Computed values

Formula, System, Method, Remark, log10 of the rate constant of the forward reaction in s⁻¹ at 200 °C, log10 of the rate constant of the forward reaction in s⁻¹ at 300 °C, log10 of the rate constant of the forward reaction in s⁻¹ at 400 °C
the reaction MoF* → Mo* + F* on Si-terminated tetragonal MoSi2(112) precovered with 12.1 F per nm², 1.24 nm² cell, harmonic transition-state theory on optB88-vdW//rev-vdW-DF2, "the same calculation in rev-vdW-DF2 missed its lab check on clean surfaces' barriers; the surface itself rearranges; the barrier may be too high, as the path starts above the reactants' lowest state; the layer rearranges into a higher form than its reference, and a lower one may exist; may include a further rebuilding of the surface; may be too fast, as any rise to the separated fragments isn't counted", -15.1, -10.4, -7.0